| Crystal | Case | Method | Remark | Reactive adsorption energy relative to the gas-phase molecule (negative = exothermic) [eV] |
|---|---|---|---|---|
| SiH2/Si(100)-(2×1)-H (one H bonded to each dimer atom) | coverage 0.85 per nm², reacted: its Si on 2 Si, inserted into a surface bond, and in the surface 1 Si-Si bond opened | r²SCAN+rVV10 | not checked against measurements; other products may be lower | -3.25 |
| HfI4 on an amorphous SiO2 surface with an Si-CH3 density of 4.1 nm⁻² | coverage 0.69 per nm², reacted: split into HfI3 (on O) and I (on Si), 1 Hf-I bond opened | RPBE-D3//r²SCAN+rVV10 | not checked against measurements; one small patch, and a learned potential made the glass; other products may be lower | -1.37 |
| Sn(NMe2)4 adsorbed on Si0.5Ge0.5(100)-(2×1), with one H on each dimer atom | coverage 0.82 per nm², reacted: split into SnC6H18N3 (on Ge) and C2H6N (on Si), 1 Sn-N bond opened | ωB97M-V//r²SCAN+rVV10 | not checked against measurements; one random arrangement of the alloy; other products may be lower | -1.59 |
| SiCl4 on alpha-Al2O3(1-102) bearing 4.1 singly coordinated OH and 4.1 bridging OH per nm² | coverage 0.82 per nm², reacted: split into SiCl3 (on O) and Cl (on Al), 1 Si-Cl bond opened | r²SCAN+rVV10 | not checked against measurements; other products may be lower | -1.88 |
| atomic Cl adsorbed on GaN(0001), with three Cl for every four top Ga atoms | coverage 0.95 per nm², reacted: on 1 Ga, Cl came loose from the slab, and in the surface 4 Ga-Cl bonds opened and 1 Ga-Cl bond formed | rev-vdW-DF2//r²SCAN+rVV10 | not checked against measurements; the slab has an unscreened polarization field; other products may be lower | -1.24 |
| SiCl4 adsorbed on amorphous HfO2 with 6.7 F per nm² | coverage 0.84 per nm², reacted: split into SiCl3 (on O) and Cl (on Hf), 1 Si-Cl bond opened | RPBE-D3//r²SCAN+rVV10 | not checked against measurements; one small patch, and a learned potential made the glass; the surface is metastable, as it has a lower form; other products may be lower | -0.82 |
| SiCl4 adsorbed on bare GaP(110) | coverage 0.80 per nm², reacted: split into SiCl3 (on P) and Cl (on Ga), 1 Si-Cl bond opened | RPBE-D3//r²SCAN+rVV10 | the same calculation in r2SCAN+rVV10 missed its lab check; other products may be lower | -1.29 |
| SiMe3Cl adsorbed on bare rutile TiO2(110) | coverage 0.87 per nm², reacted: split into SiC3H9 (on O) and Cl (on Ti), 1 Si-Cl bond opened | HSE06-D3//r²SCAN+rVV10 | not checked against measurements; depends on the slab's thickness; other products may be lower | -1.97 |
| acetic acid adsorbed on bare bixbyite Y2O3(111) | coverage 0.52 per nm², reacted: split into C2H3O2 (on Y) and H (on O), 1 O-H bond opened | rev-vdW-DF2//r²SCAN+rVV10 | other products may be lower | -3.15 |
| PCl3/Ge(100)-p(2×2), clean surface with buckled dimers | coverage 0.78 per nm², reacted: split into PCl2 (on Ge) and Cl (on Ge), 1 P-Cl bond opened | rev-vdW-DF2//r²SCAN+rVV10 | the same calculation in r2SCAN+rVV10 missed its lab check; other products may be lower | -2.04 |